DFT results

| crystal | space group | system | functional | remark | ionization energy [eV] | experimental value |
|---|---|---|---|---|---|---|
| alpha-quartz SiO2 | P3221 | (0001) surface, 5.5 Å film | GGA-PBEsol | - | 8.3 | SiO2 (amorphous): ionisation energy = 9.4 eV |
| BrMnP (100) surface | Pca21 | 11.7 Å film | GGA-PBE | not the ground state | 6.0 | - |
| ordered Mg0.5Zn0.5S0.5Se0.5 (11-20) surface | P3m1 | 6.1 Å film | PBEsol+D3(BJ) | - | 6.1 | - |
| rock-salt ClNa (110) surface | Fm-3m | 4.0 Å film | GGA-PBE | - | 6.5 | ClNa (Fm-3m): ionisation energy = 8.54 eV (photoelectric threshold) |